{"formula": "SnSi₇C₈", "sg": "R3m", "xc": "SevenNet-0 (machine-learned potential)", "ΔH_f [eV per atom]": -0.07}
{"formula": "InGaAlN3", "sg": "Cm", "case": "Ge substituting for In (site 2 of 2), 1 in 6", "xc": "DFT-PBE", "lattice parameter a [Å]": 12.18, "unit-cell parameter b [Å]": 3.283, "unit-cell parameter c [Å]": 7.816, "mean distance between the dopant and its 4 nearest neighbours [Å]": 1.907, "volume change per atom [%]": -1.258}
{"formula": "MoGeSi", "sg": "Cmcm", "xc": "PW91", "remark": "doubtful: it includes the strain energy of another functional's geometry", "ΔH_f [eV per atom]": -0.25}
{"formula": "Ti5CN4", "sg": "C2/m", "case": "neutral Ti vacancy (next to 6 N), 30-atom cell", "xc": "WC", "average DOS within approximately ±0.4 eV of the Fermi level [states/eV per atom]": 0.310}
{"formula": "ScGaAlN₃", "sg": "Imm2", "case": "neutral vacant gallium site, 30-atom supercell", "xc": "revPBE", "remark": "doubtful: the moment doesn't fit the electron count, so bands are partly filled on this k-mesh", "total spin moment m_s of the cell [Bohr magnetons]": 1.543, "maximum atom-resolved spin moment [Bohr magnetons]": 0.253}
{"formula": "monoclinic ZrO₂(001)", "sg": "P2₁/c", "case": "10.4-Å-thick slab", "xc": "DFT-PBEsol", "VBM depth below vacuum [eV]": 7.06}
{"formula": "MoSSe", "sg": "P6̄m2", "case": "substitutional arsenic impurity at the selenium site, (0001)-oriented, in-plane biaxial strain of +2%, 1 of 8 sites doped", "xc": "r²SCAN+rVV10", "remark": "doubtful: it includes the strain energy of another functional's geometry", "substitution energy [eV]": 1.65}
{"formula": "Pt₃Au₂Ag(010)", "sg": "Amm2", "case": "5.5-Å-thick slab", "xc": "DFT-PBEsol", "nearest-neighbor distance averaged over all atoms [Å]": 2.646, "vertical distance between the film's topmost and bottommost nuclei [Å]": 6.386, "smallest interatomic separation [Å]": 2.549}
{"formula": "Hf₂TiCN₂", "sg": "Imm2", "xc": "DFT-r2SCAN", "average DOS within approximately ±0.2 eV of the Fermi level [states/eV per atom]": 0.311}
{"formula": "NaAuF₄", "sg": "I4/mcm", "case": "substitutional zinc impurity at the gold site, substituted fraction x = 1/4", "xc": "DFT-PBE", "remark": "doubtful", "substitution energy [eV]": -1.74}
{"formula": "TiMoCo", "sg": "Ima2", "case": "(010) surface, 11.7 Å film", "xc": "EAM (force field)", "surface energy γ [J m-2]": 2.08}
{"formula": "Cu₂InAlO₄", "sg": "P1̄", "xc": "DFT-PBE", "lattice parameter a [Å]": 3.097, "unit-cell parameter b [Å]": 5.490, "unit-cell parameter c [Å]": 6.027}
{"formula": "TiMoAg₂Al₄", "sg": "P4/mmm", "case": "substitutional tungsten impurity at the molybdenum site, substituted fraction x = 1/4", "xc": "DFT-PBEsol", "lattice parameter a [Å]": 4.442, "unit-cell parameter c [Å]": 6.311, "mean distance between the dopant and its 8 nearest neighbours [Å]": 2.675, "volume change per atom [%]": 0.214}
{"formula": "BaPbSn₂O₆", "sg": "Fm3̄m", "xc": "DFT-PBE", "effective mass of electrons [m_0]": 0.19}
{"formula": "Sn₂GeSi", "sg": "P3m1", "case": "substitutional boron impurity at the silicon site (next to 1 Ge and 3 Sn), substituted fraction x = 1/8", "xc": "PET-MAD-S 1.6 (machine-learned potential)", "substitution energy [eV]": 0.90}
{"formula": "CoCu₃(110)", "sg": "Pmmm", "case": "4.1-Å-thick slab", "xc": "EAM (force field)", "surface energy γ [J m-2]": 1.61}
{"formula": "PdSe₂", "sg": "Pa3̄", "case": "substitutional silver impurity at the palladium site, substituted fraction x = 1/8", "xc": "DFT-PBEsol", "average DOS within approximately ±0.4 eV of the Fermi level [states/eV per atom]": 0.549}
{"formula": "AuTlGa", "sg": "Imma", "xc": "LAK", "average DOS within approximately ±0.4 eV of the Fermi level [states/eV per atom]": 0.312}
{"formula": "La₂O₂Se(112̄0)", "sg": "P3̄m1", "case": "8.1-Å-thick slab", "xc": "DFT-PBEsol", "nearest-neighbor distance averaged over all atoms [Å]": 2.433, "vertical distance between the film's topmost and bottommost nuclei [Å]": 6.370, "smallest interatomic separation [Å]": 2.263}
{"formula": "Pt₅Pd₃", "sg": "P2/m", "case": "substitutional indium impurity at the palladium site (next to 6 Pd and 6 Pt), dopant: In, 8.33%", "xc": "DFT (LDA)", "remark": "doubtful", "average DOS within approximately ±0.4 eV of the Fermi level [states/eV per atom]": 1.371}
{"formula": "NaLiCO₃", "sg": "C2/m", "xc": "DFT-PBEsol", "highest zone-center phonon frequency of the computed cell [1/cm]": 1452}
{"formula": "ZrTa₂C₃", "sg": "Pmmm", "case": "neutral vacant carbon site (site 4 of 4), 24-atom supercell", "xc": "DFT-PBE", "mean outward displacement of first-shell atoms from the defect site [Å]": 0.105, "maximum host-atom displacement [Å]": 0.157}
{"formula": "Al₂CS(112̄0)", "sg": "R3̄m", "case": "8.0-Å-thick slab", "xc": "DFT-PBEsol", "work function [eV]": 4.84}
{"formula": "BN", "sg": "P6̄m2", "case": "nanosheet, 1-layer-thick film", "experimental value": "BN (cubic, F-43m): electron affinity = -0.3 eV", "xc": "rev-vdW-DF2", "electron affinity (EA) [eV]": 1.68}